cubic Al (111)/rhombohedral Ga2O3 (0001)
functional: r2SCAN+rVV10
shortest distance across: 1.86 Å
interface dipole: 0.895 eV

cubic Nb (110)/monoclinic Ag2ZnSiO4 (010)
functional: r2SCAN+rVV10
shortest distance across: 2.13 Å
interface dipole: -0.165 eV

cubic Au (110)/monoclinic Te2O5 (100), fit 4
functional: r2SCAN+rVV10
shortest distance across: 2.07 Å
interface dipole: -2.30 eV

cubic C (110)/orthorhombic Sr2SnS4 (010)
functional: r2SCAN+rVV10
shortest distance across: 1.94 Å

cubic YP (100)/InSe (0001) [P6_3/mmc]
functional: r2SCAN+rVV10
shortest distance across: 3.29 Å
interface dipole: -0.234 eV

hexagonal WN (0001)/trigonal Ag2BaS2 (0001), fit 2
functional: r2SCAN+rVV10
shortest distance across: 2.44 Å
interface dipole: 1.43 eV

Pm-3m BaZrO3(100) on Pn-3m SiC2N4(100)
functional: r2SCAN+rVV10
shortest distance across: 1.62 Å

cubic TiW (110) [bcc (110)]/cubic SrTiO3 (110)
functional: r2SCAN+rVV10
shortest distance across: 1.95 Å
interface dipole: 0.700 eV